First-principles data

compound & system & theory & remark & result \\
\hline
gas-phase dissociative ionization e⁻ + Rh(CO)(CNMe) → Rh(CNMe) + CO⁺ + 2 e⁻ & CNMe: methyl isocyanide & B2GP-PLYP-D3(BJ)//ωB97X-D3(BJ) & not checked against measurements & thermochemical threshold at 0 K 15.98 eV \\
the aqueous cleavage of the P-O bond of [PH(O)2-OPH(O)2]²⁻ by water & 3 further explicit waters, in pure water, associative path & ωB97M-V/C-PCM//B3LYP-D4 & this method missed its lab check; continuum solvation is poor at so high a charge & Gibbs free energy barrier at 25 °C (largest rise from the reactants or any preceding minimum) 128.1 kJ/mol; log10 of the Eyring rate constant per bond (s⁻¹) in pure water at 25 °C -9.6 \\
loss of GeH3 from Sn(GeH3)Cl3 to give SnCl3 in the gas phase & - & PBE0-D3(BJ)//ωB97X-D3(BJ) & not checked against measurements & bond dissociation energy at 0 K 2.61 eV \\
uncovered amorphous HfO2 surface & etch step *HfF3 + HF(g) → *HfF3-F + H (on 1 O) (HF splitting its H-F bond; once the site has reacted with 3 HF), lateral cell area of 1.19 nm² & RPBE//r2SCAN+rVV10 & not checked against measurements; a higher saddle may lie on the way; a lower path may exist; one patch of a glass that a learned potential made & ΔE‡ relative to the adsorbed state 0.83 eV; ETS relative to the separated reactants 0.54 eV \\